{"formula": "an extra In atom in hydrogenated amorphous silicon, with 10% H", "case": "charge +1, mean over cells' lowest sites", "xc": "DFT (r2SCAN)", "remark": "this method missed its lab check; a learned potential made the glass", "shortest In–X distance (X = any atom) [Å]": 2.71}